Simulation summary

Crystal; System; Functional; Remark; Result
two-step (AB) thermal ALD of Mo on single-crystal Mo(110), A = MoBr4, B = CH3OH; doses: 10 Pa for 2 s then 100 Pa for 10 s, with 5 s purges; a mean-field microkinetic model on optB88-vdW//rev-vdW-DF2 (worse than guessing on published processes); "this model missed its lab check; no growth of Mo, with solid C favoured; that may be false, as this functional puts deposition too far uphill; not yet steady"; net Mo atom uptake per ALD cycle at 400 °C 0.014 atoms/nm²
thermal ALD of MoSi2 on Si-terminated hexagonal MoSi2(10-11) from MoCl4, then SiHCl3, then H2; doses: 10 Pa for 2 s then 100 Pa for 10 s then 100 Pa for 10 s, with 5 s purges; a mean-field microkinetic model on r²SCAN+rVV10//rev-vdW-DF2 (worse than guessing on published processes); "this model missed its lab check; some by-products' volatility is assumed; saturation is unsure, as dense layers rebuild the surface; no growth of MoSi2; that may be false, as this functional puts deposition too far uphill"; "net Mo atom uptake per ALD cycle at 100 °C 0.00 atoms/nm²; net Si atom uptake per ALD cycle at 100 °C 0.00 atoms/nm²; net Mo atom uptake per ALD cycle at 200 °C 0.054 atoms/nm²; net Si atom uptake per ALD cycle at 200 °C 0.019 atoms/nm²"
thermal ALD of Mo3Si on Si-terminated Mo3Si(110) using MoO2Cl2 and then SiH4; doses: 10 Pa for 2 s then 100 Pa for 10 s, with 5 s purges; a mean-field microkinetic model on rev-vdW-DF2 (worse than guessing on published processes); "this model missed its lab check; some by-products' volatility is assumed; saturation is unsure, as dense layers rebuild the surface; no growth of Mo3Si, with solid SiO2 favoured; that may be false, as this functional puts deposition too far uphill; not yet steady"; "net Mo atom uptake per ALD cycle at 100 °C 0.018 atoms/nm²; net Si atom uptake per ALD cycle at 100 °C 0.036 atoms/nm²"